First-principles data

crystal	symmetry	system	theory	remark	result
LaF$_3$(s)	P-3c1	etch reaction LaF3(s) + C2H6(g) → LaF2(C2H5)(g) + HF(g)	r2SCAN+rVV10	-	overall reaction energy per removed atom 7.35 eV
second intermediate in the aqueous cleavage of the Ge-O bond of Ge(OGeH3)(OH)2-OGeH3 (a cluster model of GeO2) by water	-	3 further explicit waters, in pure water, associative path; at this point: adduct	ωB97M-V/SMD//B3LYP-D4	-	Ge(central)–O(leaving) Wiberg index 0.63; partial charge on the central Ge from IAO population analysis 1.70 e; IAO charge on the leaving O -0.90 e
W in place of one Ti atom in the top plane of the Si/Ti-terminated C54-TiSi2(131) surface	-	axes a < b < c	rev-vdW-DF2	-	vertical offset of W above the highest atoms of the clean substrate -0.34 Å; off-site relaxation distance of tungsten 0.29 Å; shortest W–Si distance 2.49 Å; shortest W–Ti distance 2.82 Å; atoms-in-molecules (AIM) charge of tungsten 0.01 e; maximum host-atom displacement Δr$_{max}$ 0.16 Å
non-crystalline Al$_2$O$_3$ with 7.2 surface OH groups per square nanometer	-	reaction OctPO3H2 → C8H18O3P* + H* (by O-H scission; OctPO3H2 = octylphosphonic acid), 2.22 nm² cell, gas at 10 Pa	transition-state theory on optB88-vdW//r2SCAN+rVV10	r2SCAN+rVV10 missed its lab check on sticking probabilities; includes a surface proton's move; one patch of a glass that a learned potential made; other bonds change too; the product can fall back, so it assumes a further step that takes 1 s; the slab has a lower form	log10 of net reaction events per site per second at 150 °C, disregarding competing reactions -1.4; log10 of net reaction events per site per second at 250 °C, disregarding competing reactions -1.0; log10 of net reaction events per site per second at 350 °C, disregarding competing reactions -0.7; log10 of net reaction events per site per second at 450 °C, disregarding competing reactions -0.5
fluorinated monoclinic ZrO2(-111), with 18.0 F per nm²	-	ligand transfer F* + BCl3 → Cl* + BFCl2, which hands Cl to a top Zr atom (originally bonded to 5 F and 3 O; already with 2 Cl in place of as many F), 1.33 nm² cell	r2SCAN+rVV10	not checked against measurements; the starting surface has a lower form; the surface is metastable, as it has a lower form	adsorption energy of the reactant in the initial state, negative when bound -0.50 eV
diamond cubic elemental silicon	Fd-3m, No. 227	substitutional boron dopant (B$_{\mathrm{Si}}$), charge -1, atom: Si with 1 B at 2.08 Å and 3 Si at 2.39 Å, 2.1 Å from the defect	PBEsol ΔSCF on r2SCAN geometries	such values missed their lab check; one k-point can split like atoms by about 0.3 eV; the frozen core may make Si's shifts 10 to 20% too large	Si 2p binding energy shift with respect to the pristine bulk -0.29 eV
Be$_2$Zr	P6/mmm, No. 191	r2SCAN structure	PBEsol + Boltzmann transport with a constant relaxation time	the same calculation in r2SCAN missed its lab check on Hall coefficients for a constant mean free path; the lattice has imaginary phonons at 295 K in one or more functionals	ordinary Hall coefficient for B ∥ a and ω$_{cτ}$ ≪ 1 at 295 K (R$_H$ < 0 for electrons) 0.517 ×10⁻¹⁰ m³/C; weak-field ordinary Hall constant at 295 K for a c-axis field (positive if hole-like) 3.94 ×10⁻¹⁰ m³/C; direction-averaged ordinary low-field Hall coefficient R$_H$ at 295 K (negative for electrons) 1.66 ×10⁻¹⁰ m³/C
N dangling bond (backed by two Si) near the interface of nitrided SiO2 on Si0.75Ge0.25(110) strained to Si	-	0.3 Å into the amorphous SiO2 from interface 2, total charge 0, reaction: N• + H2 → N-H + H	LC-ωPBE	one path at one site in one model; the released atom ends up bonded, not free; not checked against measurements	reverse activation energy 1.70 eV
amorphous SiO$_2$ surface with F at an areal density of 4.1 atoms/nm²	-	surface O atom (bonded to Si, and to Hf of the adsorbate; 0.1 Å below the adsorbate-free surface's top heavy atom) beside reacted Hf(OMe)4 (split into C3H9HfO3 (on O) and CH3O (on Si)), coverage 0.69 per nm²	HSE06 ΔSCF on r2SCAN+rVV10 geometries	its lab check passed, but had no case like this; one small patch, and a learned potential made the glass; the surface is metastable, as it has a lower form; other products may be lower	O 1s core ionization energy (relative to the vacuum level of the surface with no adsorbate, calibrated using one experimental peak) 537.08 eV; E$_B$(O 1s) − E$_B$(substrate O 1s) -1.72 eV
an isolated pair of neutral Ca and Ga atoms	-	lowest electronic state found, head-on collision, by centre-of-mass energy	scalar-relativistic ωB97M-V	not checked against measurements	internuclear separation at closest approach for E = 1000 eV 0.521 Å; internuclear separation at closest approach for E = 3000 eV 0.3528 Å
gaseous trimethyl(trimethylphosphine)gold (AuMe3(PMe3))	-	C atom (bonded to 3 H and P; one of 3 alike), isolated molecule	r2SCAN on r2SCAN+rVV10 geometries	-	Q$_{Bader}$ of C (ground state) -0.66 e; Bader charge on C in the core-hole state, including the charge of the hole -1.35 e
m-hafnium(IV) oxide	-	arsenic at the hafnium position (As$_{\mathrm{Hf}}$), charge +1	r2SCAN	-	mean QTAIM charge q(O) of 2 atoms 1.8 Å from the centre of the defect -1.25 e; mean QTAIM charge q(O) of 3 atoms 1.9 Å from the centre of the defect -1.25 e; O Bader charge (one atom, 2.0 Å from the defect center) -1.29 e; O Bader charge (one atom, 2.9 Å from the defect center) -1.28 e; Hf Bader charge (one atom, 3.1 Å from the defect center) 2.65 e; Hf Bader charge (one atom, 3.3 Å from the defect center) 2.66 e
substitutional fluorine impurity (F_O) in low-density (5.53 g cm⁻³) amorphous InGaZnO$_4$	-	at an O site originally bonded to Ga at 1.83 Å, Zn at 1.98 Å, In at 2.16 Å, Zn at 2.49 Å	HISS	a learned potential made the glass; not checked against measurements; one site in one model	incorporation energy of ½F$_2$ into the O vacancy (initial charge 0, final charge +1, Fermi energy at the CBM, negative if exothermic) -4.49 eV; incorporation energy of ½F$_2$ into the O vacancy (initial charge +2, final charge +1, Fermi energy at the CBM, negative if exothermic) -6.05 eV
gas-phase ion-pair formation e⁻ + BBr3(py) → BBr2(py)⁺ + Br⁻ + e⁻	-	py: pyridine	PBE0-D3(BJ)//ωB97X-D3(BJ)	not checked against measurements	thermodynamic energy threshold E$_{thr}$ at 0 K 5.79 eV
a regular Al-O bond near the interface of amorphous Al2O3 on bixbyite In2O3(001)	-	0.4 Å into the amorphous Al2O3 from interface 1, total charge 0, reaction: Al-O + H2 → Al-H + H-O	r2SCAN+rVV10	one path at one site in one model; the bonds that change differ from those named; not checked against measurements	E$_a$,fwd 1.23 eV; reverse activation energy 0.13 eV; ΔE$_{rxn}$ 1.09 eV
near-interfacial V_O in an amorphous Al$_2$O$_3$/InGa$_3$Zn$_2$O$_8$ bilayer, both layers amorphous	-	1.1 Å into the amorphous InGa3Zn2O8 from interface 1, total charge 0, reaction: the O vacancy + H2 → 2 H on its cations	r2SCAN+rVV10	one path at one site in one model; not checked against measurements	E$_a$,fwd 0.57 eV; reverse activation energy 1.40 eV; ΔE$_{rxn}$ -0.83 eV
MnP-type PtGe	Pnma	r2SCAN structure, axes b < a < c	PBEsol + Boltzmann transport with a constant mean free path	not checked against measurements	orbital MR (B ⊥ I, Bλ = 100 T nm, three-axis average) 1.2 %; orbital MR (B ⊥ I, Bλ = 1000 T nm, three-axis average) 37 %; orbital LMR at B × MFP = 100 T nm (mean of three axes) 0.49 %; orbital LMR at B × MFP = 1000 T nm (mean of three axes) 9.9 %
gaseous GaCl2(OiPr)	-	name: dichloro(isopropoxo)gallium	ωB97M-V//ωB97X-D3(BJ)	-	E(anion//anion) − E(anion//neutral) -1.43 eV
ordered Hf$_{0.5}$Zr$_{0.5}$O$_2$	Cmmm, No. 65	nitrogen interstitial (N$_{\mathrm{i}}$), in the growth that favours it most, with chemical potentials relative to the elements of -1.03 eV for N	r2SCAN with HSE06 band edges	a lower state may be missing; not checked against measurements	E$_f$(q = -3, E$_F$ = E$_{VBM}$) 14.20 eV; midgap formation energy 4.93 eV
reaction Rh(MeCp)(chd)* + O* → Rh(cyclo[C(CH2)CHCHCHCH])(chd)* + OH* on Rh(111)	-	chd: 1,3-cyclohexadiene	optB88-vdW//rev-vdW-DF2	this method puts whole depositions too far uphill	ΔE$_{rxn}$ (species adsorbed separately) -1.91 eV
HfN	Fm-3m	dissolved Co, rich limits set by the pure elements or spontaneous vacancies, ignoring other compounds	RPBE on r2SCAN geometries	the same calculation in r2SCAN missed its lab check	activation energy for Hf-vacancy-mediated diffusion at equilibrium under Hf-rich conditions, referenced to the most stable site 4.40 eV; equilibrium activation energy Q for diffusion via N vacancies in the Hf-rich limit, measured from its lowest-energy site 2.70 eV; equilibrium activation energy Q for diffusion via Hf vacancies in the N-rich limit, measured from its lowest-energy site 2.83 eV; activation energy for N-vacancy-mediated diffusion at equilibrium under N-rich conditions, referenced to the most stable site 4.20 eV
bare Ta(110)	-	ordered monolayer of the phosphonic acid C18H39O3P (R-PO(OH)2 → RPO3H* + ½ H2, R = octadecyl), 5.21 molecules per nm², 2 per cell	BEEF-vdW on rev-vdW-DF2 geometries	this kind of calculation missed its lab check; such changes were mostly too negative	work-function modification Δϕ due to the coating -2.79 eV
CCHO* dissociation to CCO* + H* at the (111) surface of molybdenum	-	-	harmonic transition-state theory on optB88-vdW//rev-vdW-DF2	the same calculation in rev-vdW-DF2 missed its lab check on barriers	decadic logarithm of the forward rate coefficient in s⁻¹ at 200 °C 6.9; decadic logarithm of the forward rate coefficient in s⁻¹ at 300 °C 8.0; decadic logarithm of the forward rate coefficient in s⁻¹ at 400 °C 8.8; 300 °C reverse rate constant per site at unit coverages, log10(k/s⁻¹) 5.1
second intermediate in the aqueous cleavage of the Si-O bond of Si(OH)2(O⁻)-OSiH3 (a cluster model of SiO2 in an alkali) by acid hydrolysis with H3O⁺	-	3 further explicit waters, etchant at 1 mol/L, associative path; at this point: adduct	ωB97M-V/SMD//B3LYP-D4	-	Si(central)–O(leaving) Wiberg index 0.56; partial charge on the central Si from IAO population analysis 1.86 e; IAO charge on the leaving O -1.04 e